Calculated properties

| Compound | Space group | Case | Functional | Remark | Result |
|---|---|---|---|---|---|
| α-quartz silicon dioxide | - | F<sub>O</sub>–F<sub>O</sub> center, charge 0, C1 symmetry, local vibrational mode: the only one, mainly a stretch of Si-F, in a phonon gap | DFT-r2SCAN | its lab check passed, but had no case like this; the structure may be metastable in r2SCAN | ω<sub>harm</sub> 948 cm⁻¹; harmonic wavenumber for ²⁸Si → ³⁰Si substitution at a site 1.57 Å from the F atom of the defect 936 cm⁻¹ |
| diamond cubic Si | Fd-3m | interstitial C, charge -1, Cs symmetry, local vibrational mode: the 2nd highest of 2 | HSE06 at r²SCAN's lattice | - | harmonic frequency calculated in the 64-atom host supercell with one k-point 867 cm⁻¹ |
| β-Si3N4(0001) with 6.0 NH2 and 6.0 NH per nm² | - | gain peak (mostly the antisymmetric C-H stretch of CH3 bonded to C) in the infrared difference spectrum (after less before, reacting groups only, field normal to the surface, 20 cm-1 line width) of the step N-H* + Hf(MeCp)2Me(OMe) → N-Hf(MeCp)2(OMe)* + CH4, 1.5 nm² cell | r²SCAN+rVV10 | such values missed their lab check in r2SCAN+rVV10; the product may have lower forms | harmonic vibrational wavenumber ν̃ 3103 cm⁻¹ |
| monoclinic hafnia | P2<sub>1</sub>/c, monoclinic | N<sub>O</sub>–N<sub>O</sub> center, charge +4, at a 3-fold site of O, C1 symmetry, local vibrational mode: the only one, mainly a stretch of N-N | HSE06 at r²SCAN's lattice | its lab check passed, but had no case like this | ω<sub>harm</sub> 2391 cm⁻¹ |